Compound, System, Method, Remark, Result
the reaction Ir(CH2CHCH2)(CO)3* → Ir(CH2CHCH)(CO)3* + H* on Ir(111), -, harmonic transition-state theory on r2SCAN+rVV10//rev-vdW-DF2, "the same calculation in rev-vdW-DF2 missed its lab check on barriers; a bond is so stretched that an adsorbate may be little more than its pieces; a ligand is bound by another atom than usual; the barrier may be far too high, as the path may not begin at the reactant's lowest pose; it probably has a faster way to split", log₁₀ of the forward rate constant k_f (s⁻¹) at 200 °C 8.5; log₁₀ of the forward rate constant k_f (s⁻¹) at 300 °C 9.4; log₁₀ of the forward rate constant k_f (s⁻¹) at 400 °C 10.0
reaction MoO2(acac)2* → MoO(acac)2* + O* on Mo(321) precovered with 1.2 acac per nm², "1.67 nm² cell, acac: acetylacetonate", harmonic transition-state theory on rev-vdW-DF2, "this method missed its lab check on clean surfaces' barriers; the saddle has no imaginary mode on a rigid slab; may be too fast, as any rise to the separated fragments isn't counted", log₁₀ of the forward rate constant k_f (s⁻¹) at 200 °C 5.4; log₁₀ of the forward rate constant k_f (s⁻¹) at 300 °C 6.6; log₁₀ of the forward rate constant k_f (s⁻¹) at 400 °C 7.5; decadic logarithm of the reactive sticking coefficient at 300 °C in the absence of blocking by the layer 0.0